DFT results

Calculations on Br5Cs2MgRb (Immm) with r²SCAN+rVV10 yield a formation energy of -1.9 eV/atom. With r²SCAN+rVV10, we obtain for C6H8O4Zn (P-1) a formation energy of -0.6 eV/atom. With r2SCAN, we obtain for Ga5Hf2 (P4/mbm) a formation energy of -0.3 eV/atom. Calculations on CoSn4Y2 (Amm2) with r2SCAN yield a formation energy of -0.5 eV/atom. Calculations on GaHf5Ru6 (Immm) with r2SCAN yield a formation energy of -0.8 eV/atom. With r2SCAN, we obtain for BaLa2O10Ti3 (Cmcm) a formation energy of -3.6 eV/atom. Calculations on AlMoO4Zn (Cmcm) with r²SCAN+U yield a formation energy of -2.3 eV/atom. Calculations on Np3S8Th5 (R-3m) with r2SCAN yield a formation energy of -2.1 eV/atom.